Calculations on CaPtCu2 (R3m, no. 160) (at the lattice parameters of CaNiCu2) with DFT-PBEsol (remark: without LO-TO splitting) yield a highest Γ-point phonon frequency of 289 cm⁻¹.
Calculations on c-Zr3N4 ((110)-plane biaxial strain: +1%) with DFT-PBEsol (remark: without LO-TO splitting) yield a highest Γ-point phonon frequency of 646 cm⁻¹.
Calculations on TiFe (Cmmm, no. 65) (at the lattice parameters of MnFe) with DFT-r2SCAN (remark: doubtful: it relaxed to a cell whose proportions differ from the given one's by over 8%; without LO-TO splitting) yield a highest Γ-point phonon frequency of 350 cm⁻¹.
With BEEF-vdW, we obtain for Au3Li (P4/mmm, no. 123) (at the lattice parameters of Au3Zn) (remark: without LO-TO splitting) a highest Γ-point phonon frequency of 419 cm⁻¹.
With DFT-r2SCAN, we obtain for Ga5N2As3 (R3m, no. 160) (under 9 GPa) (remark: without LO-TO splitting) a highest Γ-point phonon frequency of 661 cm⁻¹.
Calculations on MgCd3Te4 (P-4m2) (on the lattice of MgZn3Te4) with PET-OMAD-S+D3(BJ) (machine-learned potential) (remark: without LO-TO splitting) yield a highest Γ-point phonon frequency of 335 cm⁻¹.
With DFT-r2SCAN, we obtain for TaCoAl (Imma, no. 74) (remark: without LO-TO splitting) a highest Γ-point phonon frequency of 540 cm⁻¹.
Calculations on Rb2InBiI6 (R3, no. 146) (under 1 GPa) with PET-OMAD-S (machine-learned potential) (remark: doubtful; without LO-TO splitting) yield a highest Γ-point phonon frequency of 117 cm⁻¹.